| compound | case | method | remark | result |
|---|---|---|---|---|
| bare (001) surface of monoclinic HfO2 | surface Hf atom (bonded to 5 O, and to Cl of the adsorbate; 0.8 Å below the adsorbate-free surface's top heavy atom; Hf-O 1.98 to 2.53 Å, Hf-adsorbate Cl 2.57 Å) beside reacted BCl3 (split into BCl2 (on Hf and O) and Cl (on Hf)), areal coverage of 0.95 per square nanometer | PBEsol ΔSCF on r2SCAN+rVV10 geometries | its lab check passed, but had no case like this; the surface is metastable, as it has a lower form; other products may be lower; less sure for a transition metal in a compound | E_B(Hf 4f7/2) − E_B(substrate Hf 4f7/2) -0.10 eV |
| atomic Al overlayer on Al3Ta(110), Al-terminated surface | A = 1.4 nm² | optB88-vdW//rev-vdW-DF2 | not checked against measurements; lies above a mixture of thinner and denser layers in rev-vdW-DF2 | mean energy of formation per adsorbate from Al(s) at 15.1 per nm² 0.02 eV |
| F-transfer step from adsorbed BF3 to the Ir(111) surface, BF3* → BF2* + F* | - | rev-vdW-DF2 | not checked against measurements | ΔE_r (each adsorbed species calculated separately) 0.82 eV |
| magnesium and tantalum co-doped HfO2, monoclinic P21/c polymorph, 6.25% and 12.5% of cation sites respectively | cell and ions relaxed to zero stress, single Hf26Ta4Mg2O64 SQS cell | r2SCAN+rVV10 | - | mean Born charge of tantalum 6.08 e; mean Born charge of hafnium 5.15 e; mean Born charge of magnesium 2.40 e; mean Born charge of oxygen -2.55 e |